DFT results

[PBEsol] W5Si3 (I4/mcm, No. 140), C at an interstitial site (C(i)) (remark: not checked against measurements): ΔE_f relative to the most stable C site (W-rich limit set by E_f = 0 for a native defect) = 0.80 eV, ΔE_f relative to the most stable C site (Si-rich limit set by E_f = 0 for a native defect) = 0.47 eV, E_f − E_f,min for C sites at mid-range chemical potentials = 0.15 eV
[rev-vdW-DF2] bilayer of α-In2Se3-type Ga2Se3 (fourfold side up) on α-In2Se3-type Ga2Se3 (fourfold side down) in AbBcA CaBbC stacking, stacking written from the bottom layer up, anion sites capitalized (remark: not checked against measurements): interlayer shear mode (SM) frequency for rigid layers = 11.3 1/cm, layer-breathing mode (LBM) frequency for rigid layers = 23.0 1/cm
[detailed balance with unit sticking on optB88-vdW//rev-vdW-DF2] MoOCl4 adsorbed on the (110) facet of Mo3Si with Si as the terminating layer (remark: the same calculation in rev-vdW-DF2 missed its lab check on binding energies): log10 of the desorption rate constant in s⁻¹ at 200 °C = -18.3, log10 of the desorption rate constant in s⁻¹ at 300 °C = -12.0, log10 of the desorption rate constant in s⁻¹ at 400 °C = -7.6
[ωB97M-V//ωB97X-D3(BJ)] the gas-phase dissociation TaFCl4⁺ → TaFCl3 + Cl⁺ (remark: not checked against measurements): 0 K dissociation energy = 6.24 eV
[HISS] an O vacancy holding two H in amorphous In-Ga-Zn oxide (In:Ga:Zn = 1:1:2) (remark: a learned potential made the glass; not checked against measurements; in r2SCAN it would probably ionise first at some sites): site-to-site variation (standard deviation) of the lowest single-step migration energy, H moving among metals at charge 0 = 0.39 eV, site-to-site standard deviation of the minimum single-hop activation energy for 2 M–H → H2 (q = 0) = 0.44 eV, site-to-site standard deviation of the lowest single-hop barrier from two metal-bound H atoms to one metal-bound H and a hydroxyl group in charge state 0 = 0.51 eV
[rev-vdW-DF2] reaction Ru(tmm)* → Ru(CH2C(CH)CH2)* + H* on Al-terminated RuAl(100), tmm: trimethylenemethane (remark: this method missed its lab check; the barrier may be too low, as DFT didn't follow the whole path): E_a from the adsorbed reactant = 1.69 eV
[rev-vdW-DF2] bare Co(0001) substrate, ordered monolayer of the amine C6H7N (R-NH2 → RNH2*, R = phenyl), Γ = 3.81 molecules nm⁻², 2/cell (remark: not checked against measurements): reaction energy per molecule relative to the uncoated surface and gas-phase molecules (negative = favorable) = -1.06 eV, area-normalised energy of reaction between the uncoated substrate and the vapour (negative when exothermic) = -4.0 eV/nm², bare-surface work function Φ_0 = 5.23 eV
[B2GP-PLYP-D3(BJ)//ωB97X-D3(BJ)] gas-phase dissociative electron attachment e⁻ + GeMeF2 → GeMeF⁻ + F (remark: not checked against measurements): 0 K thermochemical threshold energy = 3.27 eV
[rev-vdW-DF2//r2SCAN+rVV10] β-ZrF4 (100) surface, ligand transfer F* + Si(CH3)3(NMe2) → NMe2* + SiF(CH3)3, which hands NMe2 to a top Zr atom (originally bonded to 6 F), periodic surface cell, 1.54 nm² in area (remark: r2SCAN+rVV10 missed its lab check on barriers; a lower path may exist): energy barrier from the adsorbed state = 1.36 eV, transition state energy with respect to the separated reactants = -0.01 eV, reverse barrier from the adsorbed products = 0.85 eV, overall barrier height with desorption, max(E_j − E_i) for state j after state i = 1.36 eV
[LC-ωPBE-D3(BJ)/SMD//B3LYP-D4] aqueous cleavage of the Si-O bond of Si(OH)3-OSiH3 (a cluster model of SiO2) by water (helped by acetic acid), explicit solvation by 3 further H2O, 1 mol dm⁻³ etchant, by an associative mechanism (remark: this method missed its lab check): reactant-complex free energy at 25 °C, referenced to the free reactants = 13.0 kJ/mol, ΔG‡(TS1) vs. separated reactants (Si–O formation, 25 °C) = 63.6 kJ/mol, G_rel of the 1st intermediate (adduct, T = 25 °C, referenced to separated reactants) = 56.6 kJ/mol, Gibbs free energy of the second transition state (H transfer) relative to the separated reactants at 25 °C = 74.2 kJ/mol, ΔG of the second intermediate vs. separated reactants (adduct, 25 °C) = 75.6 kJ/mol, free energy of adduct intermediate IM3 with respect to the isolated reactants at 25 °C = 71.0 kJ/mol
[optB88-vdW//rev-vdW-DF2] Ru(C2H5)Cp(CO)2 adsorbed on Ru(0001) precovered with 1.9 (Cp) per nm², slab area 1.59 × 10⁻¹⁴ cm² per cell (remark: the same calculation in rev-vdW-DF2 missed its lab check on clean surfaces): energy of adsorption (negative = exothermic) = -2.70 eV, ΔE_ads relative to the clean surface (positive = weaker adsorption) = -0.06 eV
[rev-vdW-DF2] elementary step SiH3N(CH3)2* → SiH2N(CH3)2* + H* on the Si-terminated (210) surface of HfSi (cell with b < c < a) (remark: this method missed its lab check): E_a from the adsorbed reactant = 0.10 eV, transition-state energy referenced to the vapor-phase reactant = -1.69 eV